Simulation summary

rev-vdW-DF2 predicts that Ni(dmap)2 adsorbed on Ni/Si-terminated NiSi(111) precovered with 5.2 Cl per nm² (1.54 nm² cell, dmap: 1-dimethylamino-2-propoxide) (remark: the layer rearranges into a higher form than its reference, and a lower one may exist; the search may have missed a lower arrangement of the layer) has a shortest bond from adsorbate Ni to surface Si of 2.17 Å, a shortest bond from adsorbate Ni to surface Ni of 2.71 Å, a shortest bond from adsorbate O to surface Si of 1.70 Å, a longest C-C bond length within the adsorbate of 1.54 Å, a longest C-O bond length within the adsorbate of 1.48 Å and a Ni-N bond length within the adsorbate of 2.11 Å.